Calculated properties

Compound & Functional & Result \\
\hline
Si(0)→Si(3+)→O diffusion step of C (Si(110)/SiO$_2$ interface, model G, entry 7, r(Si-Si) = 2.42 Å, θ(Si-O-Si) = 128°, ε = +4.0%) & PET-MAD (a learned potential) & defect formation energy relative to the atom in c-Si -0.749 eV; energy difference for the hop (final minus initial) 3.96 eV \\
P diffusion step along Si³⁺-O-Si³⁺ in SiO$_2$/Si(001) interface model B (across site 6, Si-O-Si bond angle of 137°) & r2SCAN (VASP, relaxed) & defect formation energy relative to the atom in c-Si 4.03 eV; energy difference for the hop (final minus initial) -0.353 eV \\
Si migration along Si³⁺–O–Si⁴⁺ at the Si(111)/SiO$_2$ interface under -5.0% strain (model A, crossing 2, Si–O–Si angle 122°) & PET-MAD (a learned potential) & defect formation energy relative to the atom in c-Si 1.97 eV; energy difference for the hop (final minus initial) 0.0249 eV \\
S hopping along Si²⁺-O-Si³⁺ at a Si(001)/SiO2 interface, model A (across 26: Si-O-Si 157°) & PET-MAD (a learned potential) & defect formation energy relative to the atom in c-Si 2.54 eV; energy difference for the hop (final minus initial) 0.677 eV \\
As hopping along Si²⁺-O-Si⁴⁺ at a thick Si(001)/SiO2 interface, model F (across 25: Si-O-Si 159°) at +4.0% strain & PET-MAD (a learned potential) & defect formation energy relative to the atom in c-Si 3.36 eV; energy difference for the hop (final minus initial) 0.605 eV \\
Si diffusion hop via O-Ir-O, with Ir on the Si⁴⁺ site, in SiO$_2$/Si(110) interface model D (around site 29, ∠Si-O-Si = 158° and 144°) & HSE06 & defect formation energy relative to the atom in c-Si -0.546 eV; energy difference for the hop (final minus initial) -0.929 eV \\
Si(0)→Si(3+)→O diffusion step of Ge (Si(110)/SiO$_2$ interface, model G, entry 7, r(Si-Si) = 2.42 Å, θ(Si-O-Si) = 128°, ε = -4.0%) & PET-MAD (a learned potential) & defect formation energy relative to the atom in c-Si 2.88 eV; energy difference for the hop (final minus initial) 0.454 eV \\
Si hopping along O-Ge(for Si⁴⁺)-O at a Si(110)/SiO2 interface, model A (around 8: Si-O-Si 129° and 153°) at -0.1% strain & HSE06 & defect formation energy relative to the atom in c-Si 2.31 eV; energy difference for the hop (final minus initial) 0.118 eV \\
palladium diffusing along Si⁴⁺–O–Si⁴⁺ bridge 6 (∠Si–O–Si = 116°) in model D of amorphous SiO$_2$ & PET-MAD (a learned potential) & defect formation energy relative to the atom in c-Si 1.82 eV; migration barrier 0.551 eV \\
Xe hopping along O-Si⁴⁺-O at a Si(111)/SiO2 interface, model A (around 5: Si-O-Si 124° and 117°) at -10.0% strain & PET-MAD (a learned potential) & defect formation energy relative to the atom in c-Si -6.25 eV; energy difference for the hop (final minus initial) -0.840 eV \\
Si hopping along Si⁰-C(for Si²⁺)-O at a Si(001)/SiO2 interface, model B (entry 12: Si-Si 2.34 Å, Si-O-Si 138°) at +1.0% strain & PET-MAD (a learned potential) & defect formation energy relative to the atom in c-Si 3.57 eV; energy difference for the hop (final minus initial) -3.36 eV \\
Pb hopping along Si⁰-Si²⁺-O at a Si(110)/SiO2 interface, model C (entry 49: Si-Si 2.38 Å, Si-O-Si 141°) at +3.2% strain & PET-MAD (a learned potential) & defect formation energy relative to the atom in c-Si 3.59 eV; energy difference for the hop (final minus initial) -2.38 eV \\
C migration along the NH–Si⁴⁺–O path (NH replacing O) at the Si(110)/SiO$_2$ interface under -3.5% strain (model A, around site 17, Si–O–Si angles of 135° and 117°) & HSE06 (VASP, on relaxed structures) & defect formation energy relative to the atom in c-Si 3.28 eV; energy difference for the hop (final minus initial) 1.82 eV \\
Si hopping along Si⁰-Si²⁺-NH(for O) at a rough Si(001)/SiO2 interface (entry 27: Si-Si 2.45 Å, Si-O-Si 142°) at +1.0% strain & PET-MAD (a learned potential) & defect formation energy relative to the atom in c-Si 2.92 eV; energy difference for the hop (final minus initial) -0.465 eV \\
interfacial antimony migration via the Si⁰-Si²⁺-O route in Si(110)/SiO$_2$ (structural model A, entry 66, d_Si-Si = 2.34 Å, θ_Si-O-Si = 151°) & HSE06 & defect formation energy relative to the atom in c-Si 4.08 eV; energy difference for the hop (final minus initial) 1.04 eV; migration barrier 1.07 eV \\
C migration along Si³⁺–O–Ge (Ge substituting for Si⁴⁺) at the Si(110)/SiO$_2$ interface under +3.2% strain (model C, across bridge 13, Si–O–Si angle 136°) & PET-MAD (a learned potential) & defect formation energy relative to the atom in c-Si 3.73 eV; energy difference for the hop (final minus initial) -1.20 eV \\
Si hopping along O-Si⁴⁺-S(for O) at a Si(001)/SiO2 interface, model A (around 32: Si-O-Si 167° and 165°) at -5.0% strain & HSE06 (VASP, on a learned potential's structure) & defect formation energy relative to the atom in c-Si 4.60 eV; migration barrier 0.0309 eV \\